compound; space group; case; functional; remark; result
TiN(111) bearing a full monolayer of O on the next N sites, one third of them capped with H, vs. amorphous SiO2 at 4.1 OH/nm²; -; "initial uptake of tricarbonyl(trimethylenemethane)ruthenium after the inhibitor butylphosphonic acid (100 Pa; a layer with a one-molecule gap in each cell wherever it stays), partial pressure of the precursor: 10 Pa"; transition-state theory on rev-vdW-DF2//r²SCAN+rVV10 (no better than guessing on published processes); "this method missed its lab check on sticking probabilities; first steps on ideal surfaces, not a film's selectivity; one patch of a glass that a learned potential made; the limits are for a further step that takes 1 s or no time; the reference surface relaxed to a lower form; the slab has a lower form; this approach missed its lab check on selectivity; uptake on SiO2 may be too high; uptake on oxidised TiN is rough"; "lower limit of log10 of the uptake rate on oxidised TiN over that on SiO2 (350 °C) 0.3; upper limit of log10 of the uptake rate on oxidised TiN over that on SiO2 (350 °C) 2.5"
alpha-quartz SiO2; P3221; C on O's site next to interstitial H, charge -1, atom: O with 2 Si at 1.59 to 1.66 Å, 2.9 Å from the defect; r²SCAN ΔSCF; such values missed their lab check; "core-level O 1s binding-energy shift (relative to the perfect crystal) -1.61 eV; initial-state part of the O 1s shift (relative to the perfect crystal) -1.46 eV; final-state (screening) part of the O 1s shift (relative to the perfect crystal) -0.15 eV"
clean monoclinic HfO2(-111) surface; -; "O atom (bonded to H and C, and to Hf of the surface; donating an H bond to O) of intact adsorbed acetylacetone (enol), at a coverage of 0.76/nm²"; PBEsol ΔSCF on r²SCAN+rVV10 geometries; "its lab check passed, but had no case like this; at best metastable, as a reacted form is lower"; "core-level O 1s binding energy (from the vacuum level of the adsorbate-free surface, calibrated to one measured line) 538.04 eV; core-level O 1s binding-energy shift (relative to the substrate's own line) 2.39 eV"
the reaction N2H4* → 2 NH2* on Ir(111) precovered with 1.9 (MeCp) per nm²; -; 1.61 nm² cell; harmonic transition-state theory on rev-vdW-DF2; this method missed its lab check on clean surfaces' barriers; "log10 of the forward rate constant in s⁻¹ (200 °C) 9.5; log10 of the forward rate constant in s⁻¹ (300 °C) 10.0; log10 of the forward rate constant in s⁻¹ (400 °C) 10.3; log10 of the backward rate constant in s⁻¹ (300 °C, per site at unit coverages) 1.5"